Relaxed structures from a DFT study of N on O's site near the interface of amorphous Al2O3 on amorphous In3GaZn2O8

They can include metastable forms and reference structures, such as a clean host or a free molecule. Learned potentials proposed many of the starting structures, and made any amorphous part.

A periodic cell (Al52Ga10In30NO157Zn20, charge +1), relaxed in HSE06:
270
Lattice="11 0 0 0 11 0 0 0 26.1985" pbc="T T T"
O 7.541 9.46 0.244
O 0.346 10.05 0.2
In 8.243 3.53 0.414
O 5.518 7.16 0.586
In 2.586 3.755 0.651
Zn 6.969 0.229 0.836
Zn 3.611 0.345 0.793
O 9.24 5.186 1.009
O 6.004 3.2 1.146
Ga 5.737 5.287 1.051
In 3.464 7.461 1.099
O 1.317 7.698 1.131
In 9.387 9.089 1.081
O 3.866 5.222 1.416
In 0.111 5.995 1.421
Zn 0.066 2.427 1.604
O 9.196 2.269 1.715
O 3.271 9.667 1.743
O 3.299 2.05 1.914
Zn 1.336 9.715 1.952
O 1.042 4.001 2.263
O 5.856 0.139 2.433
O 9.463 7.494 2.4
O 8.847 10.521 2.55
O 0.867 0.806 2.557
O 6.53 5.68 2.745
Zn 8.466 5.744 2.715
In 5.356 2.136 2.778
O 3.92 7.267 3.153
Zn 4.119 5.183 3.42
Ga 10.32 0.106 3.476
Ga 2.342 1.553 3.47
Zn 8.878 2.727 3.546
O 0.572 6.516 3.614
O 0.237 9.455 3.618
In 4.255 9.453 3.584
O 7.164 1.976 3.95
O 9.44 4.514 4.018
Ga 10.197 7.744 4.11
O 4.729 3.518 4.173
O 6.132 8.943 4.185
In 7.245 10.715 4.157
O 3.518 0.363 4.279
In 0.644 4.454 4.315
Zn 2.318 7.114 4.299
O 10.04 1.485 4.604
In 6.417 6.92 4.578
O 2.665 5.282 4.835
O 1.764 2.601 4.87
O 8.53 7.157 4.993
O 2.936 8.719 5.223
Zn 1.173 9.504 5.371
In 6.301 2.912 5.609
O 8.795 10.193 5.588
O 6.837 5.026 5.677
O 10.82 8.129 5.886
O 6.32 0.515 5.981
Zn 4.303 0.552 6.038
In 8.947 5.015 6.046
In 3.107 3.902 6.22
O 0.098 4.883 6.291
O 5.173 6.994 6.287
In 9.136 1.071 6.467
Zn 1.147 1.609 6.495
O 4.512 2.429 6.614
O 8.104 2.976 6.736
In 8.853 8.435 6.827
O 1.169 10.682 6.849
Zn 0.357 6.609 7.057
In 3.881 8.304 7.123
Zn 5.837 5.5 7.307
O 10.588 2.036 7.479
O 9.327 6.454 7.626
O 4.284 10.342 7.61
O 2.114 2.829 7.736
O 1.779 7.808 7.844
O 7.168 8.798 7.995
In 6.415 10.802 7.991
O 4.15 4.744 8.085
Ga 0.923 9.508 8.206
O 8.336 0.595 8.38
In 3.982 2.581 8.71
In 7.749 2.8 8.829
O 10.174 9.191 8.775
O 5.92 1.743 8.918
O 6.809 4.838 8.909
In 0.348 3.034 9.072
Zn 8.613 5.627 9.228
O 4.345 8.105 9.246
O 9.421 3.871 9.689
Zn 2.258 7.534 9.776
O 1.816 9.709 9.823
In 3.936 10.165 9.842
In 6.544 8.215 9.893
In 4.822 5.235 10.043
O 3.262 1.129 10.055
In 9.244 0.113 10.159
O 6.032 10.242 10.192
O 10.835 1.359 10.335
Ga 10.136 8.085 10.309
O 1.815 3.734 10.354
O 8.486 7.236 10.385
Zn 1.477 0.495 10.637
O 0.502 6.925 10.555
O 4.614 3.296 10.728
Zn 5.935 1.683 10.935
O 7.933 1.708 10.856
O 3.189 6.342 11.004
O 5.987 6.561 11.115
O 9.822 9.549 11.494
Ga 2.98 2.788 11.569
In 9.192 3.006 11.816
In 1.41 5.321 11.752
Zn 7.841 6.441 12.111
O 3.658 9.599 12.09
In 4.424 7.588 12.216
O 2.042 1.315 12.361
O 10.907 3.876 12.398
O 7.996 4.592 12.615
O 6.196 8.62 12.65
O 5.316 1.292 12.732
O 2.85 4.12 12.841
Zn 5.555 10.412 12.818
O 9.928 1.462 13.264
Ga 9.88 9.022 13.278
O 8.659 7.635 13.478
Ga 0.721 1.721 13.564
In 2.332 9.988 13.57
O 0.666 5.896 13.724
O 0.659 8.625 13.751
Zn 4.003 4.992 14.043
O 3.716 6.986 13.99
Al 10.906 4.379 14.073
Ga 5.835 2.186 14.232
O 5.686 4.027 14.221
Al 7.554 4.27 14.296
O 7.657 2.476 14.533
In 7.039 8.447 14.561
O 6.345 10.407 14.688
N 1.179 0.297 14.841
O 0.898 3.116 14.75
Al 0.748 7.191 14.834
O 9.409 9.968 14.821
O 9.437 4.566 15.021
In 9.133 1.107 15.186
O 7.29 5.715 15.411
O 2.952 9.203 15.495
O 10.222 7.286 15.807
Al 3.645 7.488 15.772
O 1.989 0.998 15.919
O 5.243 1.579 15.941
Al 8.978 6.005 15.993
O 1.914 6.739 16.042
O 5.596 7.631 15.97
O 4.061 5.663 16.099
Al 6.163 0.07 16.273
Al 9.721 8.958 16.257
Al 1.814 10.267 16.331
Al 5.778 5.784 16.447
Al 1.223 2.625 16.469
O 2.944 3.394 16.483
O 8.069 8.415 16.607
O 10.401 2.048 16.653
Al 2.405 5.112 16.702
O 7.838 0.397 16.783
Al 4.528 2.829 17.022
O 0.256 9.641 17.003
O 0.619 4.301 17.105
O 5.774 4.096 17.286
Al 9.824 3.571 17.39
O 5.495 9.844 17.365
Al 6.525 8.255 17.476
O 8.914 5.147 17.56
O 3.719 7.834 17.809
O 8.12 2.862 17.879
O 6.611 6.381 17.989
O 2.633 10.451 18.017
Al 7.301 4.41 18.139
Al 7.941 1.2 18.344
Al 4.081 9.449 18.312
O 4.188 1.923 18.514
O 1.423 2.329 18.51
O 2.489 5.337 18.454
Al 0.699 9.592 18.737
Al 2.675 6.99 18.94
Al 2.589 1.07 18.974
Al 1.043 4.396 19.021
O 6.499 0.598 19.184
O 10.309 3.471 19.194
O 1.304 8.036 19.202
O 6.78 8.537 19.237
O 9.37 0.84 19.349
O 10.087 9.09 19.356
Al 10.917 1.788 19.482
O 0.01 5.777 19.478
O 0.858 0.14 19.603
Al 7.183 6.808 19.692
O 7.509 4.715 19.887
Al 5.12 1.521 20.025
Al 9.414 5.037 19.962
Al 10.604 7.437 19.965
O 8.884 6.805 20.054
O 4.475 9.4 20.101
Al 6.35 9.984 20.292
Al 9.436 10.365 20.334
O 3.427 6.783 20.517
O 3.349 0.882 20.554
O 1.85 4.243 20.811
O 5.917 6.377 20.869
O 5.927 2.819 20.997
O 7.929 10.214 21.097
O 0.504 1.894 21.201
Al 6.131 4.626 21.33
Al 4.804 7.74 21.289
O 5.567 0.348 21.403
Al 0.947 0.187 21.552
O 9.816 4.633 21.633
Al 2.923 5.465 21.568
O 2.046 9.805 21.582
Al 3.785 10.415 21.566
O 0.086 7.449 21.666
O 10.38 10.444 21.788
O 6.119 8.793 21.926
Al 1.371 3.097 22.071
O 4.343 4.57 22.174
Al 6.509 1.657 22.352
Al 1.661 8.152 22.397
Al 0.071 5.755 22.525
O 3.611 8.296 22.565
O 8.166 2.284 22.713
O 1.863 6.284 22.721
Al 7.481 9.573 22.675
O 7.162 4.85 22.838
O 2.756 2.453 23.018
Al 8.8 4.102 22.988
O 0.616 4.046 23.305
O 3.965 10.923 23.332
O 1.032 0.472 23.431
Al 4.141 3.426 23.519
O 8.907 8.879 23.472
Al 10.367 9.957 23.463
O 6.976 0.075 23.569
O 5.572 2.396 23.7
O 9.778 5.873 23.768
Al 2.659 0.908 23.904
O 0.706 8.814 23.863
O 4.967 6.43 24.03
Al 6.508 5.756 24.236
Al 4.112 7.899 24.204
Al 8.582 1.552 24.294
Al 9.195 7.36 24.427
Al 5.388 10.802 24.386
O 9.825 0.31 24.568
O 9.341 3.354 24.604
O 7.503 7.105 24.844
O 5.359 9.086 24.8
Al 0.078 3.821 24.953
O 4 3.392 25.301
O 2.78 8.028 25.328
Al 0.535 0.583 25.354
O 2.345 0.613 25.566
Al 5.679 2.585 25.598
O 6.568 4.615 25.581
Al 0.983 8.399 25.626
O 7.461 1.79 25.657
O 0.437 2.303 25.842
O 10.218 7.783 25.783
Al 6.511 8.208 25.827
O 5.182 0.768 25.852
O 1.017 4.919 25.957

A periodic cell (Al52Ga10In30NO157Zn20, charge +1), relaxed in HSE06:
270
Lattice="11 0 0 0 11 0 0 0 26.1985" pbc="T T T"
O 7.548 9.465 0.239
O 0.354 10.058 0.194
In 8.256 3.537 0.406
In 2.594 3.749 0.649
O 5.522 7.167 0.583
Zn 6.976 0.235 0.826
Zn 3.625 0.344 0.788
O 9.25 5.19 1.003
Ga 5.742 5.291 1.045
O 6.02 3.204 1.144
In 3.466 7.461 1.086
O 1.319 7.702 1.121
In 9.394 9.09 1.074
O 3.873 5.218 1.414
In 0.121 5.994 1.414
Zn 0.071 2.42 1.599
O 9.201 2.27 1.712
O 3.275 9.667 1.737
O 3.306 2.043 1.919
Zn 1.339 9.72 1.947
O 1.049 3.994 2.257
O 5.864 0.137 2.427
O 9.463 7.496 2.394
O 0.87 0.804 2.563
O 8.854 10.515 2.555
O 6.539 5.679 2.738
Zn 8.476 5.737 2.712
In 5.367 2.135 2.77
O 3.914 7.263 3.144
Zn 4.114 5.171 3.42
Ga 10.325 0.101 3.481
Ga 2.351 1.544 3.478
Zn 8.878 2.711 3.546
O 0.566 6.505 3.603
O 0.242 9.449 3.618
In 4.254 9.438 3.578
O 7.164 1.963 3.955
O 9.438 4.5 4.014
Ga 10.196 7.737 4.104
O 4.731 3.507 4.174
O 6.13 8.938 4.192
In 7.249 10.707 4.157
O 3.517 0.342 4.285
In 0.64 4.44 4.307
Zn 2.31 7.099 4.283
O 10.029 1.47 4.619
In 6.423 6.907 4.565
O 2.658 5.267 4.83
O 1.759 2.585 4.879
O 8.53 7.144 4.989
O 2.922 8.7 5.218
Zn 1.167 9.497 5.374
In 6.294 2.892 5.613
O 8.789 10.179 5.603
O 6.846 5.002 5.67
O 10.816 8.113 5.883
Zn 4.317 0.515 6.039
O 6.336 0.512 6.002
In 8.945 4.992 6.047
In 3.09 3.888 6.225
O 5.16 6.947 6.249
O 0.09 4.869 6.282
In 9.123 1.053 6.487
Zn 1.131 1.604 6.517
O 4.496 2.398 6.609
O 8.088 2.957 6.758
In 8.852 8.414 6.824
O 1.138 10.669 6.857
Zn 0.347 6.588 7.056
In 3.864 8.245 7.096
Zn 5.839 5.475 7.295
O 10.566 2.045 7.488
O 9.314 6.429 7.637
O 4.317 10.28 7.593
O 2.093 2.833 7.756
O 1.751 7.778 7.851
O 7.157 8.774 7.977
In 6.425 10.779 8.008
O 4.14 4.717 8.058
Ga 0.881 9.482 8.203
O 8.334 0.58 8.423
In 3.977 2.531 8.691
In 7.746 2.793 8.85
O 10.135 9.156 8.777
O 6.779 4.847 8.923
O 5.926 1.717 8.959
In 0.324 3.021 9.099
Zn 8.603 5.606 9.247
O 4.36 7.996 9.178
O 9.394 3.856 9.729
Zn 2.18 7.546 9.806
In 6.504 8.098 9.824
O 1.785 9.654 9.811
In 3.912 10.079 9.793
O 3.267 1.039 9.944
In 4.728 5.269 10.01
In 9.24 0.134 10.216
O 10.87 1.323 10.336
Ga 10.061 8.091 10.33
O 6.02 10.11 10.261
O 1.722 3.831 10.386
O 8.431 7.199 10.426
O 0.435 6.955 10.623
Zn 1.528 0.464 10.651
O 4.532 3.313 10.704
O 7.923 1.727 10.908
Zn 5.899 1.803 10.963
O 3.121 6.36 11.019
O 5.924 6.521 11.16
O 9.781 9.54 11.53
Ga 2.897 2.912 11.561
In 1.316 5.398 11.824
In 9.157 3.014 11.907
O 3.662 9.532 11.968
Zn 7.782 6.454 12.201
O 2.072 1.423 12.285
In 4.385 7.489 12.296
Zn 5.576 10.303 12.388
O 10.776 4.032 12.47
O 5.371 1.153 12.674
O 7.91 4.586 12.729
O 2.838 4.234 12.837
O 6.142 8.537 12.791
O 10.006 1.446 13.287
Ga 9.905 9 13.314
O 8.647 7.647 13.536
Ga 0.811 1.605 13.574
In 2.549 9.636 13.728
O 0.728 5.851 13.889
O 0.643 8.605 13.858
O 3.344 7.598 14.015
Al 10.938 4.337 14.18
Ga 5.958 1.752 14.289
O 5.576 3.649 14.284
Al 7.298 4.121 14.302
Zn 3.801 4.3 14.401
O 7.718 2.389 14.514
In 7.08 8.639 14.604
O 0.986 3.051 14.712
O 6.437 10.633 14.737
N 1.375 0.225 14.793
O 9.407 9.96 14.849
Al 0.758 7.187 14.943
In 9.201 1.085 15.22
O 9.615 4.461 15.344
O 7.276 5.55 15.436
Al 3.642 7.574 15.828
O 3.085 9.312 15.809
O 2.092 1.011 15.906
O 4.054 5.708 15.893
O 10.2 7.285 15.875
O 5.616 7.636 15.945
Al 8.959 5.988 16.031
O 5.318 1.532 16.09
O 1.923 6.828 16.19
Al 9.724 8.97 16.307
Al 6.258 0.068 16.422
O 3.046 3.445 16.357
Al 5.756 5.815 16.437
Al 1.82 10.331 16.4
Al 1.277 2.614 16.452
O 8.049 8.442 16.614
O 10.475 2.049 16.654
Al 2.413 5.161 16.705
O 7.956 0.365 16.864
O 0.254 9.696 17.028
Al 4.579 2.823 17.052
O 0.733 4.319 17.059
Al 9.848 3.656 17.214
O 5.729 4.158 17.317
O 5.527 9.816 17.405
Al 6.516 8.236 17.503
O 8.931 5.223 17.653
O 8.127 2.913 17.781
O 3.817 7.781 17.862
O 6.613 6.4 17.977
Al 7.303 4.448 18.125
O 2.614 10.479 18.108
Al 4.063 9.446 18.288
Al 7.978 1.276 18.362
O 1.468 2.36 18.482
O 2.573 5.317 18.452
O 4.171 1.978 18.553
Al 0.738 9.633 18.764
Al 2.694 6.983 18.95
Al 2.595 1.102 19.023
Al 1.084 4.406 19.001
O 6.502 0.655 19.144
O 10.343 3.515 19.101
O 1.343 8.064 19.189
O 6.804 8.536 19.254
O 9.374 0.914 19.388
O 0.075 5.811 19.446
O 10.118 9.127 19.365
Al 10.925 1.845 19.454
O 0.843 0.194 19.615
Al 7.208 6.81 19.7
O 7.506 4.738 19.875
Al 9.451 5.058 19.87
Al 10.631 7.461 19.946
Al 5.13 1.55 20.036
O 8.919 6.821 20.021
O 4.482 9.422 20.09
Al 6.355 9.999 20.275
Al 9.453 10.41 20.33
O 3.435 6.799 20.532
O 3.354 0.915 20.596
O 1.873 4.267 20.806
O 5.931 6.397 20.871
O 5.944 2.84 21.002
O 7.938 10.234 21.074
O 0.51 1.943 21.184
Al 6.149 4.645 21.324
Al 4.817 7.764 21.277
O 5.592 0.367 21.384
Al 0.946 0.232 21.556
O 9.832 4.657 21.573
Al 2.939 5.483 21.581
O 0.099 7.476 21.648
O 2.036 9.832 21.569
Al 3.786 10.419 21.567
O 10.379 10.487 21.796
O 6.124 8.816 21.923
Al 1.385 3.127 22.067
O 4.36 4.589 22.18
Al 6.53 1.673 22.349
Al 1.665 8.178 22.386
Al 0.073 5.777 22.488
O 3.618 8.336 22.555
O 8.188 2.304 22.701
O 1.866 6.308 22.719
Al 7.49 9.598 22.654
O 7.178 4.867 22.831
O 2.764 2.488 23.026
Al 8.832 4.141 22.957
O 0.61 4.071 23.291
O 3.98 10.948 23.325
O 1.049 0.514 23.424
Al 4.16 3.444 23.52
O 8.907 8.891 23.458
Al 10.362 9.968 23.457
O 6.986 0.091 23.556
O 5.587 2.408 23.697
O 9.765 5.889 23.721
Al 2.677 0.937 23.9
O 0.712 8.841 23.855
O 4.976 6.454 24.022
Al 6.514 5.767 24.227
Al 4.117 7.921 24.193
Al 8.609 1.584 24.283
Al 9.194 7.369 24.408
Al 5.402 10.817 24.377
O 9.838 0.325 24.562
O 9.357 3.376 24.591
O 7.509 7.112 24.843
O 5.363 9.103 24.801
Al 0.094 3.827 24.944
Al 0.55 0.591 25.341
O 4.013 3.398 25.302
O 2.783 8.038 25.318
O 2.36 0.62 25.561
O 7.479 1.804 25.644
Al 5.697 2.596 25.593
O 6.569 4.622 25.573
Al 0.987 8.409 25.615
O 5.199 0.778 25.849
O 0.45 2.31 25.837
O 10.223 7.789 25.762
Al 6.513 8.216 25.821
O 1.03 4.923 25.952

A periodic cell (Al52Ga10In30NO157Zn20, net moment 1 μB), relaxed in HSE06:
270
Lattice="11 0 0 0 11 0 0 0 26.1985" pbc="T T T"
O 0.325 10.052 0.199
O 7.527 9.452 0.25
In 8.256 3.5 0.381
O 5.54 7.17 0.624
In 2.58 3.756 0.65
Zn 6.902 0.211 0.795
Zn 3.582 0.343 0.76
O 9.238 5.153 1.024
Ga 5.746 5.286 1.047
O 5.985 3.183 1.145
In 3.468 7.458 1.083
O 1.314 7.699 1.128
In 9.374 9.08 1.084
O 3.874 5.216 1.417
In 0.098 6 1.402
Zn 0.065 2.406 1.599
O 9.193 2.247 1.711
O 3.272 9.674 1.736
O 3.31 2.034 1.914
Zn 1.335 9.699 1.938
O 1.053 3.971 2.261
O 5.869 0.118 2.445
O 9.468 7.474 2.406
O 0.878 0.789 2.573
O 8.873 10.483 2.594
Zn 8.475 5.705 2.726
In 5.363 2.121 2.788
O 6.532 5.659 2.764
O 3.931 7.274 3.136
Zn 4.16 5.183 3.418
Ga 10.347 0.079 3.505
Ga 2.367 1.525 3.467
Zn 8.898 2.698 3.543
O 0.596 6.496 3.6
O 0.268 9.43 3.628
In 4.292 9.449 3.555
O 7.174 1.958 3.954
O 9.462 4.484 4.027
Ga 10.224 7.721 4.108
O 4.749 3.51 4.201
O 6.156 8.937 4.211
In 7.289 10.697 4.167
O 3.571 0.358 4.285
In 0.677 4.438 4.303
Zn 2.343 7.103 4.287
O 10.037 1.457 4.627
In 6.465 6.91 4.589
O 2.696 5.269 4.832
O 1.796 2.578 4.867
O 8.568 7.135 5.01
O 2.977 8.707 5.216
Zn 1.211 9.475 5.375
In 6.352 2.887 5.627
O 8.842 10.16 5.621
O 6.892 4.993 5.687
O 10.869 8.088 5.882
Zn 4.382 0.504 6.041
O 6.415 0.505 6.024
In 8.996 4.979 6.06
In 3.167 3.855 6.182
O 0.141 4.859 6.282
O 5.204 6.944 6.271
In 9.154 1.03 6.512
Zn 1.188 1.584 6.491
O 4.565 2.382 6.62
O 8.138 2.95 6.787
O 1.19 10.659 6.85
In 8.922 8.403 6.854
Zn 0.418 6.577 7.056
In 3.931 8.278 7.103
Zn 5.889 5.47 7.309
O 10.621 2.046 7.446
O 9.381 6.408 7.642
O 4.364 10.304 7.606
O 2.162 2.811 7.728
O 1.832 7.776 7.836
O 7.21 8.752 7.98
In 6.491 10.776 8.035
O 4.211 4.698 8.078
Ga 0.958 9.474 8.203
O 8.411 0.576 8.478
In 4.032 2.532 8.701
O 10.221 9.105 8.749
In 7.812 2.795 8.885
O 6.865 4.833 8.932
O 5.985 1.733 8.965
In 0.389 2.974 9.057
O 4.404 8.046 9.206
Zn 8.67 5.621 9.258
O 9.504 3.877 9.757
Zn 2.327 7.563 9.782
O 1.863 9.663 9.81
In 6.579 8.16 9.868
In 4.003 10.112 9.857
O 3.317 1.067 9.998
In 4.858 5.221 10.027
O 6.115 10.182 10.19
In 9.245 0.181 10.337
O 10.923 1.31 10.331
Ga 10.164 8.095 10.324
O 1.775 3.729 10.374
O 8.525 7.218 10.425
O 0.559 6.965 10.592
Zn 1.57 0.437 10.671
O 4.596 3.293 10.729
O 7.992 1.813 10.934
Zn 5.974 1.72 10.969
O 3.227 6.328 11.005
O 6.01 6.535 11.128
Ga 2.976 2.827 11.581
O 9.866 9.526 11.554
In 1.431 5.342 11.68
In 9.277 3.166 11.901
O 3.709 9.506 11.996
Zn 7.836 6.453 12.167
O 2.083 1.387 12.315
In 4.477 7.475 12.296
O 10.816 4.403 12.591
O 7.899 4.589 12.627
O 5.314 1.242 12.697
O 6.198 8.561 12.733
O 2.815 4.194 12.82
Zn 5.465 10.348 12.819
O 9.952 1.547 13.225
Ga 9.919 8.905 13.335
O 8.642 7.594 13.548
Ga 0.762 1.423 13.56
In 2.413 9.352 13.635
O 0.575 8.161 13.755
O 3.381 7.503 14.01
Ga 5.846 2.069 14.226
O 5.612 3.912 14.226
Al 7.461 4.236 14.301
Al 0.018 4.261 14.325
Zn 3.763 4.503 14.383
O 7.649 2.448 14.497
N 1.234 10.86 14.504
In 7.07 8.528 14.615
O 6.334 10.487 14.677
O 0.868 2.801 14.755
O 1.177 5.456 14.818
O 9.486 9.967 14.82
O 9.422 4.519 15.052
In 9.099 1.121 15.194
Al 0.735 7.1 15.171
O 7.23 5.688 15.396
O 3.129 9.435 15.7
O 5.194 1.592 15.937
O 3.971 5.8 15.897
O 10.134 7.263 15.945
Al 3.638 7.675 15.889
O 5.589 7.683 15.945
Al 8.919 5.948 16
Al 6.107 0.087 16.296
O 2.928 3.536 16.263
Al 9.713 8.995 16.339
Al 1.827 10.469 16.318
Al 5.692 5.855 16.412
O 1.928 7.128 16.432
Al 1.176 2.608 16.53
Al 2.197 5.245 16.535
O 8.015 8.539 16.619
O 10.317 2.028 16.696
O 7.793 0.419 16.777
O 2.037 1.115 16.865
Al 4.452 2.894 16.957
O 0.264 9.698 16.956
O 0.523 4.249 17.104
O 5.666 4.192 17.233
Al 9.73 3.554 17.43
O 5.47 9.871 17.401
Al 6.48 8.285 17.503
O 8.841 5.143 17.572
O 7.979 2.883 17.845
O 3.917 7.766 17.899
O 6.584 6.418 17.963
Al 7.205 4.455 18.12
O 2.554 10.24 18.211
Al 7.88 1.224 18.345
O 2.456 5.308 18.334
Al 4.072 9.422 18.362
O 4.158 2.039 18.454
Al 2.507 1.128 18.711
Al 0.795 9.604 18.695
O 1.375 2.548 18.787
Al 2.664 6.955 18.854
Al 1.063 4.371 19.029
O 6.433 0.62 19.175
O 10.133 3.468 19.221
O 1.296 7.998 19.19
O 6.772 8.557 19.255
O 10.11 9.086 19.276
O 9.293 0.87 19.36
O 10.993 5.743 19.455
O 0.751 0.194 19.571
Al 10.846 1.844 19.55
Al 7.166 6.822 19.69
O 7.433 4.762 19.875
Al 9.382 5.039 19.947
Al 10.623 7.43 19.91
Al 5.036 1.57 19.963
O 8.877 6.813 20.023
O 4.488 9.401 20.147
Al 6.335 10.018 20.298
Al 9.441 10.35 20.265
O 3.314 0.896 20.394
O 3.394 6.778 20.479
O 1.821 4.3 20.856
O 5.892 6.424 20.883
O 5.859 2.866 20.966
O 7.931 10.223 21.071
O 0.415 1.901 21.279
Al 6.088 4.668 21.321
Al 4.766 7.789 21.256
O 5.527 0.404 21.392
Al 0.913 0.189 21.472
Al 3.756 10.512 21.481
O 9.775 4.653 21.635
Al 2.899 5.511 21.587
O 0.083 7.445 21.628
O 2.047 9.834 21.561
O 10.37 10.407 21.741
O 6.102 8.825 21.96
Al 1.348 3.111 22.064
O 4.313 4.603 22.207
Al 6.455 1.718 22.292
Al 1.649 8.15 22.373
Al 0.053 5.762 22.51
O 3.573 8.236 22.566
O 8.119 2.292 22.688
Al 7.501 9.581 22.651
O 7.132 4.855 22.836
O 1.833 6.298 22.753
O 2.727 2.424 23.005
Al 8.769 4.087 22.975
O 0.599 4.049 23.309
O 3.938 10.916 23.292
O 0.978 0.415 23.436
Al 10.393 9.979 23.429
Al 4.101 3.42 23.512
O 8.918 8.893 23.465
O 6.995 0.086 23.573
O 5.542 2.397 23.688
O 9.785 5.89 23.776
Al 2.61 0.868 23.874
O 0.692 8.794 23.854
O 4.954 6.424 24.129
Al 8.48 1.468 24.242
Al 6.503 5.755 24.243
Al 4.092 7.894 24.196
Al 5.371 10.798 24.335
Al 9.198 7.377 24.414
O 9.784 0.303 24.555
O 9.306 3.355 24.59
O 7.504 7.11 24.836
O 5.337 9.092 24.8
Al 0.044 3.823 24.942
Al 0.491 0.585 25.338
O 3.98 3.387 25.299
O 2.773 8.045 25.338
O 2.312 0.616 25.549
O 7.426 1.779 25.648
Al 5.656 2.579 25.591
O 6.575 4.612 25.593
Al 0.971 8.4 25.614
O 5.158 0.752 25.822
O 0.403 2.302 25.838
O 10.208 7.774 25.796
Al 6.496 8.205 25.81
O 0.999 4.908 25.962
